Simulation summary

dialuminium titanium pentaoxide (space group Pnnm)
functional: DFT (r2SCAN)
magnetic moment: 0.00 μB per atom